According to r²SCAN, AgHgAlF₆ [P3̄1c] has a mn* parallel to the (001) plane of 0.54 m_0 and a me* along c of 0.71 m_0.
According to r²SCAN, YOsB₄ [Pbam] has a mean imaginary part of the interband dielectric function from 800 to 2500 nm of 20.
According to r²SCAN, FePtCu [P2₁/m] has a B0 of 187 GPa.
At the r²SCAN+rVV10 level, Cs₃Hg₂CdBr₉ [P3̄m1] shows an interband ε2 at 3 eV of 1.6 and an interband ε2 at 5 eV of 2.6.
At the r²SCAN+rVV10 level, C₁₁H₁₇NO [C2] shows a pressure derivative of the band gap of -97.2 meV/GPa, a theoretical dE_g/d ln V of 0.97 eV, a theoretical logarithmic volume derivative of the minimum direct bandgap of 0.94 eV and a bulk modulus of elasticity of 10.0 GPa.
According to r²SCAN, Cr₂FeNi [Pmmm] has a shortest Cr–Cr distance of 2.52 angstrom and a minimum iron–nickel bond distance d_min of 2.52 angstrom.
According to HSE, Y(OH)₂F [P2₁/m] has a theoretical band gap of 6.50 eV.
At the r²SCAN level, HfPd14Cu [P4/mmm] shows a DOS at the Fermi level of 1.03 per eV per atom.
At the r²SCAN+rVV10 level, Rb₂TlInSe₄ [I4̄] shows a Vzz at the Tl nucleus of 21.2 ×10²¹ V/m², an EFG asymmetry (Tl) of 0.00, a Vzz at the In nucleus of 10.8 ×10²¹ V/m², an EFG asymmetry (In) of 0.00, an In quadrupolar coupling magnitude of 201 MHz and a highest ν_NQR(In) of 33.5 MHz.
According to r²SCAN+rVV10, Cs₆SrCl₈ [R3̄] has a convex hull distance ΔE_hull of 37 meV atom⁻¹, a cohesive energy per atom of 3.57 eV per atom and a crystallographic density Dx of 3.41 g/cm^3.
At the r²SCAN level, YIr2Al9 [I41/amd] (remark: metallic, and in good metals electrons carry most of the heat) shows a bulk modulus divided by modulus of rigidity of 2.39, a speed of sound (longitudinal) of 5.71 km s⁻¹, a sound velocity vT (shear mode) of 2.96 km s⁻¹, a vm of 3.31 km s⁻¹, a θD of 389 K and a κL,min of 1.0 W/m·K.
At the r²SCAN+rVV10 shifted to the HSE06 gap level, Ba₂SiAs₂ [P2₁/c] shows a long-wavelength refractive index of 3.12, an ion-clamped dielectric constant of 9.73, a refractive index at 589 nm of 3.44, a birefringence Δn at long wavelengths of 0.374, a birefringence at a wavelength of 589 nm of 1.536 and an energy at which direct absorption first reaches 1 per micrometre of 1.17 eV.
At the r²SCAN level, Pd₂InSb [P6̄m2] shows an interband ε2 at 0.5 eV of 19, an interband ε2 at 0.75 eV of 23, an interband ε2 at 1 eV of 34, an interband ε2 at 1.25 eV of 23, an interband ε2 at 1.5 eV of 15 and an interband ε2 at 2 eV of 14.
At the r²SCAN+rVV10 level, C₁₀H₉N₃ [P1̄] shows an electron DOS effective mass of 5.2 m_0, a conduction band effective density of states Nc at 300 K of 3e+20 per cm³, a gap to the next-higher conduction band of 0.12 eV, a hole effective mass mp* of 9.7 m_0, a mh* (DOS) of 7.1 m_0 and an effective density of states at the valence band edge at 300 K of 4.7e+20 per cm³.
At the r²SCAN level, Pt3AgP [C2/m] shows an avg. Bader vol. (Pt) of 18.2 Å³, an avg. Bader vol. (Ag) of 17.6 Å³ and an avg. Bader vol. (P) of 11.1 Å³.
At the r²SCAN level, HfRu₂Zn [P4/mmm] shows a mean net atomic charge of Hf from Bader analysis of 1.60 e, a mean net atomic charge of Ru from Bader analysis of -0.88 e and a mean net atomic charge of Zn from Bader analysis of 0.15 e.
At the r²SCAN level, Gd₄RhIn [F4̄3m] shows a heat of formation of -0.55 eV per atom.
At the r²SCAN level, Mn2FeRh [I-4m2] shows a reflectance at 450 nm of 55 %, a reflectance at 550 nm of 56 %, a reflectance at 633 nm of 56 % and a reflectance at 650 nm of 57 %.
At the r²SCAN level, Ti3IrN [Cmcm] shows an avg. Bader vol. (Ti) of 10.0 Å³, an avg. Bader vol. (Ir) of 25.7 Å³ and an avg. Bader vol. (N) of 11.4 Å³.
According to r²SCAN+rVV10, HgICl₂ [P1̄] has a minimum mercury–chlorine bond distance d_min of 2.30 angstrom and a shortest I–I distance of 2.79 angstrom.
At the r²SCAN level, Ca₂CuGa₃ [Pmm2] shows a hyperbolic bandwidth of 0.00 eV and a mean imaginary part of the interband dielectric function from 800 to 2500 nm of 20.
According to r²SCAN+rVV10, Cd2Sn2Sb3P [C2] has a mean net atomic charge of Cd from Bader analysis of 0.42 e, a mean net atomic charge of Sn from Bader analysis of 0.54 e, a mean net atomic charge of Sb from Bader analysis of -0.37 e and a mean net atomic charge of P from Bader analysis of -0.81 e.
According to r²SCAN+U, Li₂CdCrCl₆ [P1] has a ΔE to next VB (same spin) of 0.91 eV.
According to r²SCAN, Ag₂TeS [C2] has a Vzz at the Ag nucleus of -8.91 ×10²¹ V/m², an EFG asymmetry (Ag) of 0.98, a Vzz at the Te nucleus of 22.0 ×10²¹ V/m², an EFG asymmetry (Te) of 0.16, a Vzz at the S nucleus of 4.08 ×10²¹ V/m² and an EFG asymmetry (S) of 0.57.
According to r²SCAN, TbCo₃Ga₂ [P6/mmm] has a B0 of 133 GPa.
At the r²SCAN level, ilmenite NaNbO₃ shows a mn* parallel to the (001) plane of 1.6 m_0 and a me* along c of 17 m_0.
According to r²SCAN+rVV10, Rb₂HgPo [Fm3̄m] has a convex hull distance ΔE_hull of 0.0 meV atom⁻¹, a cohesive energy per atom of 2.02 eV per atom, a crystallographic density Dx of 5.99 g/cm^3 and a formation enthalpy with spin-orbit coupling of -0.756 eV per atom.
According to r²SCAN, Hf₂SiP₃ [P4̄m2] has a heat of formation of -0.93 eV per atom.
According to r²SCAN, DyNi4B [P6/mmm] has a L* (CIELAB colour) of 83, a color coordinate a* of 0.00, a b* value of 4 and a chroma C* of 4.
According to r²SCAN+rVV10, LiAg₂IBr₆ [P1] has an effective electron mass m*e (∥ [11̄1]) of 0.47 m_0, an effective electron mass at 9° to the [110] direction of 3.5 m_0 and an effective electron mass at 16° to the [11̄1̄] direction of 16 m_0.
According to r²SCAN, TaNbZn₄ [F4̄3m] has a ħω_p of 4.03 eV, an RMS Fermi velocity of 4.95 ×10⁵ m/s and a ρ0λ product of 15.6 ×10⁻¹⁶ Ω m².
According to r²SCAN, KTlBeF₆ [P2₁/m] has a mean net atomic charge of K from Bader analysis of 0.91 e, a mean net atomic charge of Tl from Bader analysis of 2.02 e, a mean net atomic charge of Be from Bader analysis of 1.78 e and a mean net atomic charge of F from Bader analysis of -0.79 e.